Simulation summary

compound; space group; case; functional; remark; result
monoclinic Cu2HgSiS3Se; Cm, No. 8; -; DFT (r2SCAN); -; "G_VRH 28.91 GPa; polycrystalline Young's modulus (Hill) 76.93 GPa; Poisson's ratio (Voigt–Reuss–Hill average) 0.331; polycrystalline longitudinal elastic wave velocity vl 4.555 km s⁻¹; shear sound speed (polycrystalline) 2.291 km s⁻¹"
rhombohedral Mg4Pt2PdIn; R-3m, No. 166; in the Mg4Pt2PdAg lattice; PET-OMat-S (machine-learned potential); -; "G_VRH 31.83 GPa; polycrystalline Young's modulus (Hill) 87.09 GPa; elastic modulus C11 179.5 GPa; elastic modulus C12 88.15 GPa; elastic modulus C13 63.23 GPa; elastic modulus C33 201.9 GPa"
orthorhombic Ag5Au3; Amm2, No. 38; -; PET-OMat-S (machine-learned potential); -; "G_VRH 21.28 GPa; polycrystalline Young's modulus (Hill) 59.75 GPa; Poisson's ratio (Voigt–Reuss–Hill average) 0.404; polycrystalline longitudinal elastic wave velocity vl 3.169 km s⁻¹; shear sound speed (polycrystalline) 1.272 km s⁻¹; elastic-constant Debye temperature TD 164.2 K"
tetragonal VGe2 (vanadium digermanide); I4/mmm, No. 139; -; PET-OMAD-S (machine-learned potential); -; "G_VRH 99.67 GPa; polycrystalline Young's modulus (Hill) 241.4 GPa; energy relative to the Fddd phase 46.51 meV/atom; Poisson's ratio (Voigt–Reuss–Hill average) 0.211; polycrystalline longitudinal elastic wave velocity vl 5.981 km s⁻¹; shear sound speed (polycrystalline) 3.620 km s⁻¹"
tetragonal CsCuBr3 (cesium tribromocuprate(II)); I4/mmm, No. 139; -; DFT (PBEsol); -; "G_VRH 6.54 GPa; polycrystalline Young's modulus (Hill) 17.41 GPa; elastic modulus C11 38.30 GPa; elastic modulus C12 13.93 GPa; elastic modulus C13 6.69 GPa; elastic modulus C33 27.04 GPa"
rhombohedral Sr2Pt; R-3m, No. 166; -; SevenNet-l3i5 (machine-learned potential); -; "G_VRH 6.46 GPa; polycrystalline Young's modulus (Hill) 16.99 GPa; elastic modulus C11 27.53 GPa; elastic modulus C12 11.66 GPa; elastic modulus C13 10.55 GPa; elastic modulus C33 19.26 GPa"
YAg3Al2; Cmmm; -; PET-OMat-S (machine-learned potential); -; "G_VRH 43.35 GPa; polycrystalline Young's modulus (Hill) 111.7 GPa; Poisson's ratio (Voigt–Reuss–Hill average) 0.288; polycrystalline longitudinal elastic wave velocity vl 4.674 km s⁻¹; shear sound speed (polycrystalline) 2.548 km s⁻¹; elastic-constant Debye temperature TD 315.2 K"
orthorhombic InAl3NSb3; Pmm2, No. 25; -; DFT (PBEsol); doubtful: the cells may differ in a second way, such as a distortion that only some of them made, so their differences needn't come from the stated change; "G_VRH 19.80 GPa; polycrystalline Young's modulus (Hill) 53.74 GPa"
tetragonal Sr2PtH4; I4/mmm, No. 139; -; SevenNet-l3i5+D3(BJ) (machine-learned potential); -; "G_VRH 23.42 GPa; polycrystalline Young's modulus (Hill) 59.27 GPa; elastic modulus C11 72.84 GPa; elastic modulus C12 30.57 GPa; elastic modulus C13 23.73 GPa; elastic modulus C33 77.40 GPa"
tetragonal NbSbO5; P4/nmm, No. 129; in the NbVO5 lattice; DFT (PBEsol); -; "G_VRH 33.85 GPa; polycrystalline Young's modulus (Hill) 93.41 GPa; elastic modulus C11 181.6 GPa; elastic modulus C12 130.5 GPa; elastic modulus C13 105.9 GPa"
monoclinic FeMnS3; P21/m, No. 11; -; PET-OMat-S (machine-learned potential); -; "G_VRH 43.92 GPa; polycrystalline Young's modulus (Hill) 102.8 GPa; Poisson's ratio (Voigt–Reuss–Hill average) 0.171; polycrystalline longitudinal elastic wave velocity vl 4.983 km s⁻¹; shear sound speed (polycrystalline) 3.139 km s⁻¹; elastic-constant Debye temperature TD 413.2 K"
tetragonal SrCu2S2; I4/mmm, No. 139; -; PET-OMAD-S (machine-learned potential); -; "G_VRH 33.44 GPa; polycrystalline Young's modulus (Hill) 87.64 GPa; elastic modulus C11 151.7 GPa; elastic modulus C12 29.04 GPa; elastic modulus C13 50.50 GPa; elastic modulus C33 129.5 GPa"
hexagonal LuIn2; P6/mmm, No. 191; -; SevenNet-l3i5 (machine-learned potential); -; "G_VRH 8.14 GPa; polycrystalline Young's modulus (Hill) 23.35 GPa; maximum zone-centre phonon frequency ω_max of the modelled cell 125.0 cm^-1; Poisson's ratio (Voigt–Reuss–Hill average) 0.434; polycrystalline longitudinal elastic wave velocity vl 2.771 km s⁻¹; shear sound speed (polycrystalline) 0.947 km s⁻¹"
monoclinic Ga4Al3As7; C2, No. 5; C2-type order, 62% pairs of dissimilar atoms; SevenNet-0+D3(BJ) (machine-learned potential); -; "G_VRH 29.84 GPa; polycrystalline Young's modulus (Hill) 78.16 GPa; Poisson's ratio (Voigt–Reuss–Hill average) 0.310; empirically estimated Vickers hardness 4.506 GPa; polycrystalline longitudinal elastic wave velocity vl 4.854 km s⁻¹; shear sound speed (polycrystalline) 2.549 km s⁻¹"
rhombohedral COTe; R3m, No. 160; -; rev-vdW-DF2; -; "G_VRH 4.64 GPa; polycrystalline Young's modulus (Hill) 10.69 GPa; elastic modulus C11 9.81 GPa; elastic modulus C12 3.00 GPa; elastic modulus C13 -2.20 GPa"
tetragonal Hg2ZnSTe2; I-4m2, No. 119; -; optPBE-vdW; -; "G_VRH 13.41 GPa; polycrystalline Young's modulus (Hill) 36.20 GPa; elastic modulus C11 63.92 GPa; elastic modulus C12 22.77 GPa; elastic modulus C13 34.53 GPa; elastic modulus C33 50.69 GPa"